Simulation summary

Q: What does DFT-PBEsol give for Zn substituting for Al in MnAl2Si in P63/mmc (1 in 16)?
A: The density of states N(E) averaged over approximately EF ± 0.4 eV is 0.491 states/eV per atom.